DFT results

Q: What does PET-MAD-S 1.6 (machine-learned potential) give for ZrTi2Pd4Sb4 (I-42m)?
A: The K_0 is 100 GPa.

Task: estimate the MACE-MPA-0 (machine-learned potential) result for Pt3Cu4 (R3).
Answer: K_0 172 GPa

Task: estimate the PET-MAD-S 1.6 (machine-learned potential) result for AgCa5 (C2/m).
Answer: K_0 23 GPa

Q: What does PET-MAD-S 1.6 (machine-learned potential) give for Sn3Nb4Ca4Ge (Amm2)?
A: The K_0 is 66 GPa.

Q: What does HSE06 hybrid DFT give for In5BN3P3 (P3m1)?
A: The K_0 is 102 GPa.

Task: estimate the PET-MAD-S 1.6 (machine-learned potential) result for Zn3Be3Si5GeAs12 (P1).
Answer: K_0 72 GPa

Task: estimate the rVV10 result for Sn2Ge2S3Se5 (Pm).
Answer: K_0 35 GPa

Q: What does DFT (PBEsol) give for SrPt4Ga2 (P42/mnm)?
A: The K_0 is 160 GPa.

Q: What does DFT (PBEsol) give for NiFeHfSi2 (I-4m2)?
A: The K_0 is 199 GPa.

Q: What does r2SCAN meta-GGA give for Rh3IrHf4As4 (P-43m)?
A: The K_0 is 170 GPa.

Task: estimate the PET-OMAD-S (machine-learned potential) result for La3Cu2Zn (P4/mmm).
Answer: K_0 58 GPa

Q: What does DFT (PBEsol) give for Al2CuPd2Y3Mg (Amm2)?
A: The K_0 is 89 GPa.

Q: What does DFT (PBEsol) give for Rh3BaGe2 (P6/mmm)?
A: The K_0 is 142 GPa.

Q: What does PET-OMat-S (machine-learned potential) give for GaNi5FeMn (Amm2)?
A: The K_0 is 104 GPa.

Q: What does DFT (PBEsol) give for BaAl4O7 (P63/m)?
A: The K_0 is 159 GPa.

Task: estimate the PET-MAD-S 1.6 (machine-learned potential) result for Zr2Ge (I4/mcm).
Answer: K_0 113 GPa